{"formula": "MnGeTeO6", "sg": "P312", "case": "calculated at 300 K", "xc": "r2SCAN+U", "intragrain lattice thermal conductivity along a for a grain size of 100 nm [W/(m K)]": 8.4, "κ_L ∥ b (within one 100 nm grain) [W/(m K)]": 8.4, "κ_L along c in a single 100 nm grain [W/(m K)]": 3.9}
{"formula": "Na4B2O5", "sg": "C2/c", "case": "calculated at 300 K", "xc": "r2SCAN meta-GGA", "intragrain lattice thermal conductivity along a for a grain size of 100 nm [W/(m K)]": 2.4, "κ_L ∥ b (within one 100 nm grain) [W/(m K)]": 1.7, "κ_L along c in a single 100 nm grain [W/(m K)]": 1.9}